Computed values

WC run on monoclinic ZrTa2C3 in C2/m, C2/m ordering, 50% unlike pairs finished: density of states within about 0.4 eV of the Fermi level = 0.295 states/eV per atom
HSE06@PBE run on Cs3RbLi2In2Cl12 in R3m finished: calculated band gap = 4.75 eV